Simulation summary

Crystal & Symmetry & Functional & Calculated smallest direct gap [eV] \\
\hline
Cu$_{5}$F$_{8}$In & C2/m & HSE & 2.080 \\
I$_{6}$In$_{2}$RbY & R3 & DD-r2SCANH & 4.149 \\